DFT results

compound	system	functional	remark	result
SiOC(CF3)(CHC(CF3)(O))* → hfac* + Si* on the Ru(0001) surface	hfac: hexafluoroacetylacetonate	harmonic transition-state theory on r²SCAN+rVV10//rev-vdW-DF2	the same calculation in rev-vdW-DF2 missed its lab check on barriers	log₁₀ of the forward rate constant kf (s⁻¹) at 200 °C 6.7; log₁₀ of the forward rate constant kf (s⁻¹) at 300 °C 7.8; log₁₀ of the forward rate constant kf (s⁻¹) at 400 °C 8.5; log10 of the reverse rate coefficient in s⁻¹ per surface site at 300 °C, for unit coverages of the reacting species 7.2
BH2OH* → BH2* + OH* on Mo(110)	-	harmonic transition-state theory on rev-vdW-DF2	this method missed its lab check on barriers	log₁₀ of the forward rate constant kf (s⁻¹) at 200 °C 6.1; log₁₀ of the forward rate constant kf (s⁻¹) at 300 °C 7.4; log₁₀ of the forward rate constant kf (s⁻¹) at 400 °C 8.3; log10 of the reverse rate coefficient in s⁻¹ per surface site at 300 °C, for unit coverages of the reacting species 3.9; common logarithm of the reaction probability per molecule striking the surface from the gas at 300 °C 0.0